First-principles data

Crystal  Space group  System  Method  Remark  Result
monoclinic La$_{2}$Cu$_{7}$AgSi$_{4}$  Cm  -  GGA-PBEsol  -  calculated band-gap energy 0.0 eV
Sc2AuAg3  P4mm  -  r2SCAN meta-GGA  -  unit-cell parameter a 3.540 Å; lattice parameter c 8.851 Å; density 9.140 g/cm3; avg. NN distance r$_{NN}$ 2.873 Å; average distance from Au to its 10 nearest neighbors 2.908 Å
orthorhombic IrPTe (010) surface  Pmn2$_{1}$  14.7 Å film  HSE06 hybrid DFT  -  calculated band-gap energy 0.0 eV
tetragonal Nb$_{2}$Pd$_{9}$Sb  P4/mmm  V$_{\mathrm{Pd}}^{0}$ center (site 2 of 4), 24-atom cell  r2SCAN meta-GGA  -  N(E) within ~0.4 eV of E$_{F}$ 0.676 states/eV per atom
Mg3Y3Zn2Al  -  (10-10) film, about 13 Å thick (on the ordered crystal's own axes), with La for the outermost Y  HSE06 hybrid DFT  -  calculated band-gap energy 0.0 eV
triclinic AlGa$_{4}$N$_{3}$As$_{2}$  P1  -  HSE06 hybrid DFT  -  harmonic mean of the directional hole effective masses 1.327 m_e; energy of mixing ΔE$_{mix}$ (reference states: Ga$_{5}$N$_{3}$As$_{2}$ and Al$_{5}$N$_{3}$As$_{2}$, both in space group C2) 9.215 meV per atom
Ca2PtO4  Pbam  -  vdW-DF-C09  doubtful: it includes the strain energy of another functional's geometry  E$_{f}$ -2.3 eV/atom
monoclinic In$_{2}$Ti$_{2}$O$_{7}$ (110) surface  C2/m  15.6 Å film  MACE-MPA-0 (machine-learned potential)  -  E$_{surf}$ 0.9 J m⁻²
tetragonal ScZrInGa (110) surface  P4mm  6.5 Å film  r2SCAN meta-GGA  -  workfunction 3.8 eV
monoclinic Mg$_{2}$Cd$_{5}$STe$_{6}$  Cm  V$_{\mathrm{Cd}}^{0}$ center (site 5 of 5), 28-atom cell, from the pure elements  HSE06 hybrid DFT  doubtful: it includes the strain energy of another functional's geometry  formation enthalpy 3.7 eV
Pd2Bi  Cmc21  (010) surface, 18.2 Å film  GGA-PBEsol  -  E$_{surf}$ 1.0 J m⁻²
monoclinic Fe$_{4}$ZnGa  C2/m  -  SevenNet-0 (machine-learned potential)  -  E$_{f}$ -0.1 eV/atom
trigonal Mg$_{2}$SeI$_{2}$  P$\bar{3}$m1  2D slab, 2 layers  optB86b-vdW  -  electron affinity χ 3.7 eV
trigonal LuCuAl  P31m  Al$_{\mathrm{Cu}}^{0}$ center (6-fold site), 27-atom cell  r2SCAN meta-GGA  -  N(E) within ~0.4 eV of E$_{F}$ 0.390 states/eV per atom
trigonal ScTlGeBr₆  P312, #149  (11-20) face, 3.5 Å thick  GGA-PBEsol  -  IP 6.3 eV
rhombohedral Y$_{2}$NiZnO$_{6}$ (11$\bar{2}$0) surface  R$\bar{3}$  10.9 Å film  GGA-PBEsol  -  IP 6.2 eV